Computed values

GLLB-SC run on Cs2RbRhCl6 in Fm-3m, +4.5% shear, axes [110] and [001] finished: calculated E_g (direct) = 3.382 eV
DD-r²SCANH run on MgLa2TiO6 in R-3 finished: calculated E_g (direct) = 5.685 eV
PBEsol+D3(BJ) run on Ga5As4Sb in Imm2 (remark: doubtful: the gap is so narrow that the bands may be crossed or inverted) finished: calculated E_g (direct) = 0.079 eV
HISS run on Na2InGaTe4 in I-4 finished: calculated E_g (direct) = 2.509 eV
hybrid DFT (HSE06) run on Pb5S4Te in R-3m, ε_biax = +1% in the (11-20) plane finished: calculated E_g (direct) = 0.939 eV, E_strain = 1.703 meV/atom, average in-plane stress (σ_xx + σ_yy)/2 (tensile > 0) = 0.961 GPa
DD-RSH-CAM+SOC run on Mg3ZnSi2O8 in R-3m finished: calculated E_g (direct) = 8.125 eV
hybrid DFT (HSE06) run on TlInTe2 in I-4m2 finished: calculated E_g (direct) = 1.369 eV
GW (G0W0@PBE) run on RbAuSe in Cmcm finished: calculated E_g (direct) = 3.242 eV